When an In atom (neighbours O at 2.14, 2.17, 2.24, 2.25 and 2.40 Å; H at 1.72 Å; nearest metal Ga at 3.11 Å; 1.72 Å from the defect) at interstitial H (charge -1; as H on metal; nearest metals In at 1.7 Å, Ga at 2.3 Å, Ga at 2.7 Å, Ga at 2.9 Å and Ga at 3.0 Å) in amorphous InGaO_x (In/Ga = 1/5) is calculated with LAK ΔSCF on r²SCAN geometries (remark: not checked against measurements; a learned potential made the glass; usually not the lowest form at this charge; includes a lasting rearrangement of the glass; without the cell's charged background, about 0.2 eV higher per unit of positive charge), the indium 3d core-level binding energy minus its mean value in the film without defects is -0.60 eV.

We ran LAK ΔSCF on r²SCAN geometries on an In atom (with a share of the trapped electrons; neighbours O at 2.06, 2.28, 2.43 and 2.48 Å; nearest metal Ga at 2.70 Å; 1.53 Å from the defect) at an O vacancy (charge 0; the missing O was bonded to 1 In and 2 Ga; nearest metals Ga at 1.5 Å, In at 1.5 Å, Ga at 2.5 Å, Ga at 3.3 Å and In at 3.4 Å) in amorphous InGaO_x (In/Ga = 1/2) (remark: not checked against measurements; a learned potential made the glass) and found that its indium 3d core-level binding energy minus its mean value in the film without defects is -0.13 eV.

When an In atom (with a share of the trapped electrons; neighbours O at 2.07, 2.19 and 2.27 Å; nearest metal In at 3.05 Å; 4.07 Å from the defect) at interstitial H (charge -1; as a hydroxyl; nearest metals In at 2.6 Å, In at 2.7 Å, In at 2.8 Å, In at 2.8 Å and In at 2.9 Å) in amorphous form of In2O3 is calculated with LAK ΔSCF on r²SCAN geometries (remark: not checked against measurements; a learned potential made the glass; metals trap two of the electrons, and in HSE06 such forms are almost never as stable as charge +1; includes a lasting rearrangement of the glass; without the cell's charged background, about 0.2 eV higher per unit of positive charge), the indium 3d core-level binding energy minus its mean value in the film without defects is -0.19 eV.

We ran r²SCAN ΔSCF on an In atom (neighbours O at 2.06, 2.10, 2.16 and 2.21 Å; H at 1.80 Å; nearest metal Ga at 3.14 Å; 1.8 Å from the defect) at an O vacancy holding two H (charge 0; as two H on metals; the missing O was bonded to 3 In and 1 Ga; nearest metals In at 1.9 Å, In at 2.1 Å, Ga at 2.4 Å, In at 2.5 Å and In at 3.9 Å) in amorphous InGaO_x (In/Ga = 1/1) (remark: not checked against measurements; a learned potential made the glass) and found that its indium 3d core-level binding energy minus its mean value in the film without defects is -0.19 eV.

We ran r²SCAN ΔSCF on an In atom (with a share of the trapped electrons; neighbours O at 2.15, 2.24 and 2.32 Å; nearest metal Ga at 2.67 Å; 4.01 Å from the defect) at interstitial H (charge -1; as a hydroxyl; nearest metals Ga at 2.4 Å, In at 2.7 Å, Ga at 2.8 Å, Ga at 3.0 Å and Ga at 3.0 Å) in amorphous indium gallium zinc oxide with an atomic ratio of In:Ga:Zn = 3:2:1 (remark: not checked against measurements; a learned potential made the glass; metals trap two of the electrons, and in HSE06 such forms are almost never as stable as charge +1; without the cell's charged background, about 0.2 eV higher per unit of positive charge) and found that its indium 3d core-level binding energy minus its mean value in the film without defects is -0.32 eV.

We ran HSE06 ΔSCF on r²SCAN geometries on an In atom (neighbours O at 2.07, 2.15, 2.15, 2.17, 2.20 and 2.23 Å; nearest metal Zn at 2.86 Å) in amorphous In-Ga-Zn oxide (In:Ga:Zn = 2:1:1) (defect-free, quenched sample 8) (remark: not checked against measurements; a learned potential made the glass) and found that its indium 3d core-level binding energy minus its mean value in the film without defects is -0.62 eV.

We ran PBEsol ΔSCF on HSE06 geometries on an In atom (bonded to 1 O at 2.37 Å, 2 As at 2.77 to 2.79 Å and 1 Al at 2.79 Å; 1.4 Å from the defect's centre; 0.1 Å into the amorphous Al2O3 from the interface) at an O vacancy (charge 0; 0.8 Å into the amorphous Al2O3 from the interface) in a stack of Al2O3 on cation-terminated In0.5Ga0.5As(001) (remark: atoms' shifts narrowly missed their lab check; one small model of the interface; the alloy is an ordered stand-in; atoms move off their sites; includes this model's interface dipole) and found that its ΔBE(In 3d) vs. the interior average of defect-free In0.5Ga0.5As is 0.01 eV, its initial-state term of the In 3d XPS chemical shift, measured from the mean peak position within the In0.5Ga0.5As layer of the defect-free model is -0.31 eV and its core-hole relaxation part of the In 3d chemical shift with respect to the mean line inside the defect-free In0.5Ga0.5As is 0.32 eV.

We ran HSE06 ΔSCF on r²SCAN geometries on an In atom (with a share of the trapped electrons; neighbours O at 2.14, 2.21 and 2.25 Å; nearest metal Zn at 2.72 Å; 1.44 Å from the defect) at an O vacancy with one H 2.1 Å away (charge -1; as H on metal; the missing O was bonded to 2 In and 2 Zn; the metals nearest to the vacant site are In at 1.4 Å, Zn at 2.2 Å, Zn at 2.6 Å, Zn at 2.7 Å and In at 2.7 Å) in amorphous indium gallium zinc oxide with an atomic ratio of In:Ga:Zn = 5:1:6 (remark: not checked against measurements; a learned potential made the glass; the structure isn't a minimum in HSE06; it may ionize in a larger cell; metals trap two of the electrons, and in HSE06 such forms are almost never as stable as charge +1; without the cell's charged background, about 0.2 eV higher per unit of positive charge) and found that its indium 3d core-level binding energy minus its mean value in the film without defects is -0.51 eV.

When an In atom (neighbours O at 2.09, 2.10, 2.16, 2.16 and 2.30 Å; nearest metal Ga at 3.01 Å) in amorphous indium gallium zinc oxide with an atomic ratio of In:Ga:Zn = 10:1:1 (quenched, defect-free, sample ID 6) is calculated with HSE06 ΔSCF on r²SCAN geometries (remark: not checked against measurements; a learned potential made the glass), the indium 3d core-level binding energy minus its mean value in the film without defects is 0.17 eV.

We ran HSE06 ΔSCF on an In atom (bonded to 5 O at 2.08 to 2.18 Å; 2.5 Å from the defect's centre; 1.3 Å into the amorphous In2O3 from the interface) at an O vacancy with 2 N in place of 2 O beside it (charge +6; 1.3 Å into the amorphous In2O3 from the interface) in a stack of amorphous HfO2/amorphous In2O3 heterostructure (remark: atoms' shifts narrowly missed their lab check; one small model of the interface; includes a wider rearrangement of the stack; an unsure alignment; atoms move off their sites) and found that its In 3d core-level shift with respect to the mean binding energy in the interior of a-In2O3 without the defect is 0.36 eV.

We ran LAK ΔSCF on r²SCAN geometries on an In atom (with a share of the trapped electrons; neighbours O at 2.11, 2.19 and 2.19 Å; nearest metal Zn at 2.60 Å; 2.87 Å from the defect) at interstitial H (charge -1; as a hydroxyl; nearest metals Ga at 2.5 Å, Zn at 2.7 Å, Ga at 2.8 Å, Zn at 2.9 Å and In at 2.9 Å) in amorphous indium gallium zinc oxide with an atomic ratio of In:Ga:Zn = 1:3:6 (remark: not checked against measurements; a learned potential made the glass; metals trap two of the electrons, and in HSE06 such forms are almost never as stable as charge +1; includes a lasting rearrangement of the glass; without the cell's charged background, about 0.2 eV higher per unit of positive charge) and found that its indium 3d core-level binding energy minus its mean value in the film without defects is -0.53 eV.

We ran r²SCAN ΔSCF on an In atom (with a share of the trapped electrons; neighbours O at 2.10, 2.15, 2.32 and 2.49 Å; nearest metal Zn at 2.54 Å; 1.97 Å from the defect) at an O vacancy with one H 2.2 Å away (charge -1; as H on metal; the missing O was bonded to 2 In and 1 Zn; the metals nearest to the vacant site are Zn at 1.7 Å, In at 2.0 Å, In at 2.4 Å, Zn at 2.9 Å and Ga at 3.5 Å) in amorphous In-Ga-Zn oxide (In:Ga:Zn = 2:1:2) (remark: not checked against measurements; a learned potential made the glass; metals trap two of the electrons, and in HSE06 such forms are almost never as stable as charge +1; without the cell's charged background, about 0.2 eV higher per unit of positive charge) and found that its indium 3d core-level binding energy minus its mean value in the film without defects is -0.48 eV.